Crystal & Theory & Remark & Result \\
\hline
grain boundary diffusion of Ni along the Σ5 (210)[001] symmetric tilt grain boundary in fcc Cu & PBEsol & the same calculation in r2SCAN missed its lab check & ΔE_sub of Ni relative to the most stable Ni state there 0.00 eV; substitutional nickel–copper vacancy pair energy relative to the most stable nickel state there 0.46 eV; E(Ni interstitial or interstitialcy) − E(most stable Ni state there) 0.31 eV \\
Ni diffusion along the Σ9 (114)[1-10] symmetric tilt grain boundary in bcc W & r2SCAN & this method missed its lab check & ΔE_sub of Ni relative to the most stable Ni state there 0.00 eV; substitutional nickel–tungsten vacancy pair energy relative to the most stable nickel state there 1.83 eV; E(Ni interstitial or interstitialcy) − E(most stable Ni state there) 0.06 eV \\